Crystal  Symmetry  Case  Functional  Remark  Orbital MR (B ⊥ I, Bλ = 100 T nm, three-axis average) [%]  Orbital MR (B ⊥ I, Bλ = 1000 T nm, three-axis average) [%]  Orbital Δρ/ρ (B ∥ I, three-axis average, Bℓ = 100 T nm) [%]  Orbital Δρ/ρ (B ∥ I, three-axis average, Bℓ = 1000 T nm) [%]
hexagonal ZrNiGa  P-62m, no. 189  cell and coordinates from the r²SCAN meta-GGA  LAK + Boltzmann transport with a constant mean free path  not checked against measurements  0.56  37  0.35  20
orthorhombic Lu3Ir2Ge3  Cmcm, no. 63  structure optimized with r2SCAN, axes chosen so that c > b > a  PBEsol + Boltzmann transport with a constant mean free path  not checked against measurements  1.4  39  0.49  9.0
YAlGe  Cmcm  r2SCAN structure, axes a < c < b  HSE06 + Boltzmann transport with a constant mean free path  not checked against measurements  1.6  38  0.53  14
orthorhombic CaPtCd  Pnma, no. 62  r2SCAN cell and atomic positions, with c > a > b  PBEsol + Boltzmann transport with a constant mean free path  not checked against measurements  2.9  53  1.4  20